Task: estimate the PBEsol result for TaNbC2 (P-6m2) ((0001) biaxial strain, ε∥ = +1.5%).
Answer: density of states within about 0.4 eV of the Fermi level 0.773 states/eV per atom

Task: estimate the r²SCAN result for Sc substituting for V in a sheet of VF4 (1 in 4).
Answer: work function 8.49 eV

Q: What does r2SCAN+D3(BJ) give for an isolated sheet of InSbSeTe2 (R3m) (2L)?
A: The hole mass (harmonic mean over directions) is 0.312 m_e.

Q: What does vdW-DF-cx give for neutral Cu_i in Ga8Se5S3 (P3m1) (48-atom cell, μi = μi(pure element)) (remark: doubtful: it includes the strain energy of another functional's geometry)?
A: The formation energy is 1.89 eV.

Q: What does r²SCAN give for the (100) orthorhombic copper germanium selenide surface (d_slab = 4.0 Å)?
A: The mean distance to the nearest neighbour is 2.318 Å, the distance between the film's outermost nuclei is 2.536 Å and the shortest distance between two atoms is 2.297 Å.

Task: estimate the r²SCAN result for In_Ge (site 1 of 2) in 4H-germanium (x_In = 12.5%).
Answer: calculated gap between filled and empty levels 0.000 eV

Q: What does PBEsol give for BaPbTi2O6 (I4mm)?
A: The density is 7.018 g/cm³, the mean distance to the nearest neighbour is 2.042 Å, the lattice constant a is 5.556 Å, the lattice constant c is 8.221 Å, the mean distance from Pb to its 8 nearest neighbours is 2.673 Å and the mean distance from Ba to its 8 nearest neighbours is 2.768 Å.

Task: estimate the HSE06@PBE result for an isolated sheet of HfSSe (P3m1) (2L) (remark: doubtful).
Answer: electron affinity 4.74 eV